First-principles data

With DFT (r2SCAN), we obtain for the As2K2MgMoO10(100) surface (P1, no. 1) (on: cation) (remark: with the NH3 split) an adsorption energy for NH3 bound to a cationic metal or metalloid centre of -2.53 eV.

Calculations on the BiCoO3(011) surface (Pnma, no. 62) with r2SCAN+U yield an adsorption energy for NH3 bound to a cationic metal or metalloid centre of -0.90 eV.

With r2SCAN+U, we obtain for the BaO16V8(011) surface (P-1, no. 2) an adsorption energy for NH3 bound to a cationic metal or metalloid centre of -1.11 eV.

With r2SCAN+U, we obtain for the (100) surface of Ca3Mn2O7 (Cmc21) an adsorption energy for NH3 bound to a cationic metal or metalloid centre of -0.62 eV.

Calculations on the B3LaO10Sr4(130) surface (Cm, no. 8) with DFT (r2SCAN) yield an adsorption energy for NH3 bound to a cationic metal or metalloid centre of -1.15 eV.

With DFT (r2SCAN), we obtain for the BaGa4O7(001) surface (C2/c, no. 15) (remark: with the NH3 split) an adsorption energy for NH3 bound to a cationic metal or metalloid centre of -1.61 eV.

With r2SCAN+U, we obtain for the O3PrV(010) surface (P2_1/c, no. 14) (on: cation) (remark: with the NH3 split) an adsorption energy for NH3 bound to a cationic metal or metalloid centre of -1.36 eV.

Calculations on the Ca4Mn3O10(001) surface (Pbca, no. 61) with r2SCAN+U yield an adsorption energy for NH3 bound to a cationic metal or metalloid centre of -0.65 eV.

With r2SCAN+U, we obtain for the MoO3Y(100) surface (Pnma, no. 62) (on: cation) (remark: with the NH3 split) an adsorption energy for NH3 bound to a cationic metal or metalloid centre of -2.01 eV.

Calculations on the Al2CoO4(100) surface (Fd-3m, no. 227) with r2SCAN+U yield an adsorption energy for NH3 bound to a cationic metal or metalloid centre of -1.38 eV.

With DFT (r2SCAN), we obtain for the (11-20) surface of InCrO3 (R-3) (on: cation) an adsorption energy for NH3 bound to a cationic metal or metalloid centre of -1.75 eV.

Calculations on the spinel GeNi2O4(100) surface with DFT (r2SCAN) (remark: with the NH3 split) yield an adsorption energy for NH3 bound to a cationic metal or metalloid centre of -1.56 eV.

Calculations on the (001) surface of Ba2U2O7 (Imma) with DFT (r2SCAN) (remark: with the NH3 split) yield an adsorption energy for NH3 bound to a cationic metal or metalloid centre of -1.78 eV.

With DFT (r2SCAN), we obtain for the K2O3Pb(100) surface (Cmc2_1, no. 36) (on: cation) an adsorption energy for NH3 bound to a cationic metal or metalloid centre of -0.65 eV.

Calculations on the O3Sc2(0001) surface (R-3c, no. 167) (on: cation) with DFT (r2SCAN) yield an adsorption energy for NH3 bound to a cationic metal or metalloid centre of -1.38 eV.

With DFT (r2SCAN), we obtain for the CrO3Sc(11-20) surface (R-3, no. 148) (on: cation) an adsorption energy for NH3 bound to a cationic metal or metalloid centre of -1.67 eV.

Calculations on the monoclinic O6WY2(013) surface (on: cation) with DFT (r2SCAN) yield an adsorption energy for NH3 bound to a cationic metal or metalloid centre of -1.27 eV.

Calculations on the Ba2NiO6W(111) surface (Fm-3m, no. 225) with r2SCAN+U (remark: with the NH3 split) yield an adsorption energy for NH3 bound to a cationic metal or metalloid centre of -0.82 eV.

With DFT (r2SCAN), we obtain for the Ba3O9Sc2W(01-11) surface (P-3m1, no. 164) (on: cation) an adsorption energy for NH3 bound to a cationic metal or metalloid centre of -1.04 eV.